First-principles data

DFT-PBE predicts that the (11-20) surface of PbCdSSe in P3m1 (6.1 Å film) has an ionisation energy of 4.9 eV.